First-principles data

The (10-11) surface of delta-MoN (P63mc) was studied in r2SCAN+rVV10, where its surface energy equals 2.7 J/m2. Within DFT-r2SCAN, the (11-26) surface plane of Ba3ZrTi2O9 (barium zirconium titanium oxide) (P63/mmc) is found to have a surface energy of 1.2 J/m2. Within DFT-r2SCAN, the (001) surface plane of MoAl intermetallic (P4/nmm) is found to have a surface energy of 1.2 J/m2. Within DFT-r2SCAN, the (001) surface plane of Mg17AuAl11 intermetallic (Cm) is found to have an adsorption energy of whole NH3 in r2SCAN of -0.88 eV.